{"formula": "rutile GeO2", "sg": "P42/mnm", "case": "vacancy of O, charge +1, spin 1/2, about C2v symmetry, nucleus: Ge with 5 O at 1.78 to 1.85 Å, 3.7 Å from the atom with the most spin", "xc": "HSE06", "remark": "this charge is never the stable one", "nuclear quadrupole coupling constant CQ of ⁷³Ge [MHz]": -25.1, "η_EFG": 0.69, "local spin population from Voronoi analysis [electrons]": 0.060, "l = 0 projected spin population in the atom's PAW sphere [electrons]": 0.004, "net p-electron spin within the atom's projector augmented-wave sphere [electrons]": 0.006, "atomic d spin population ρd (PAW sphere) [electrons]": 0.004}